compound	system	method	remark	result
dehydrated amorphous SiO2 surface exposing strained silicon atoms and bearing 1.4 free OH groups per square nanometer	C atom (bonded to 3 H and C) of intact adsorbed BuSH, areal coverage of 0.69 per square nanometer	r2SCAN ΔSCF on r2SCAN+rVV10 geometries	its lab check passed, but had no case like this; one small patch, and a learned potential made the glass; the surface is metastable, as it has a lower form	C 1s binding energy (referenced to the vacuum level of the adsorbate-free surface, calibrated to one measured line) 290.28 eV
clean (0001) face of Al2O3 in the alpha phase	C atom (in C4H12NSi; bonded to 3 H and Si; one of 2 alike) of reacted SiMe2(NMe2)2 (split into C4H12NSi (on Al and O) and C2H6N (on Al)), areal coverage of 0.73 per square nanometer	HSE06 ΔSCF on r2SCAN+rVV10 geometries	its lab check passed, but had no case like this; other products may be lower	C 1s binding energy (referenced to the vacuum level of the adsorbate-free surface, calibrated to one measured line) 289.06 eV
bare Ru(0001) surface	C atom (in C9H15Pt; bonded to H, 2 C and Pt, and to Ru of the surface; C-C 1.46 to 1.48 Å, C-Pt 2.41 Å, C-surface Ru 2.32 Å; one of 2 alike) of the adsorbed product of the step Pt(MeCp)Me3 → C9H15Pt* + H* (Pt(MeCp)Me3 dissociates at a C-H bond of the ring's methyl), areal coverage of 0.99 per square nanometer	r2SCAN ΔSCF on r2SCAN+rVV10 geometries	its lab check passed, but had no case like this; the product may have lower forms	Fermi-referenced C 1s XPS binding energy calibrated to a single measured peak 285.00 eV
bare Mo(110) surface	C atom (in C10H14CuO4; bonded to H and 2 C, and to Mo of the surface) of the adsorbed product of the step Cu(acac)2 → Cu(acac)* + acac*, areal coverage of 0.89 per square nanometer	RPBE ΔSCF on r2SCAN+rVV10 geometries	its lab check passed, but had no case like this; the product may have lower forms	Fermi-referenced C 1s XPS binding energy calibrated to a single measured peak 284.17 eV
Si(100)-(2×1):Cl with Cl–Si–Si–Cl dimers	C atom (in CH3; bonded to 3 H, and to Si of the surface) of reacted AlMe3 (split into C2H6AlCl (with Cl from the slab, with no bond to the surface) and CH3 (on Si)), areal coverage of 0.85 per square nanometer	PBEsol ΔSCF on r2SCAN+rVV10 geometries	its lab check passed, but had no case like this; other products may be lower	C 1s binding energy (referenced to the vacuum level of the adsorbate-free surface, calibrated to one measured line) 289.36 eV
gaseous tert-butylamine (tBuNH2)	C atom (bonded to N and 3 C), molecule in isolation	HSE06 ΔSCF on r2SCAN+rVV10 geometries	-	C 1s photoelectron peak position on a vacuum-referenced binding-energy scale calibrated with one experimental line 291.54 eV; EB(C 1s) − EB(C 1s of C bonded to 4 H in gas-phase CH4) 0.70 eV
hydroxylated monoclinic HfO2(-111), with 2.3 terminal OH and 2.3 bridging OH per nm²	C atom (bonded to O, and to Hf of the surface) of intact adsorbed CO, coverage 0.76 per nm²	r2SCAN ΔSCF on r2SCAN+rVV10 geometries	its lab check passed, but had no case like this; less sure, as electrons probably drifted into a level that the hole pulls down	C 1s binding energy (referenced to the vacuum level of the adsorbate-free surface, calibrated to one measured line) 293.53 eV